DFT results

Sc-Cd-Ni compound ScCdNi4 (F-43m, #216), +2% uniaxial strain along [001], other dimensions held by r2SCAN → lowest Γ-point phonon frequency excluding acoustic modes (imaginary reported as negative) 126.4 1/cm
InVSe2 (indium vanadium selenide) (P-6m2, #187), +1.5% shear strain between [0001] and [1-100] by r2SCAN → lowest Γ-point phonon frequency excluding acoustic modes (imaginary reported as negative) 22.74 1/cm
ordered Cd0.8Hg0.2Te (I-4, #82) by Stillinger-Weber (force field) → lowest Γ-point phonon frequency excluding acoustic modes (imaginary reported as negative) 63.84 1/cm
orthorhombic Sb2Se3 (Pnma, #62), -2% biaxial strain in the (010) plane by HSE06+D3 → lowest Γ-point phonon frequency excluding acoustic modes (imaginary reported as negative) 17.43 1/cm